Experiment gives unstrained BiFeO3 (R3c) an ordered moment of 3.8 μB (for Fe, approximate).
Task: estimate the HSE06 hybrid DFT result for α-BFO (+2% biaxial strain in the (11-20) plane).
Answer: calculated smallest direct gap 3.656 eV, largest spin moment on one atom 4.064 μB, energy relative to the unstrained cell 4.863 meV/atom and mean in-plane stress, positive in tension 3.038 GPa

Q: What does GGA-PBEsol give for Cd3SnSeTe3 (No. 160) (on the lattice of Pb3SnSeTe3)?
A: The mean distance to the nearest neighbour is 2.876 Å and the mean distance from the Cd site to its 6 nearest neighbours is 3.187 Å.

Task: estimate the GGA-PBEsol result for MgLi2SnS4 (I-42m).
Answer: lattice constant a 5.548 Å, lattice constant c 11.29 Å, density 2.724 g/cm³ and mean distance to the nearest neighbour 2.409 Å

Task: estimate the vdW-DF3-opt2 result for Rh5Ge (C2/m) (at 9 GPa).
Answer: density of states within about 0.2 eV of the Fermi level 1.120 states/eV per atom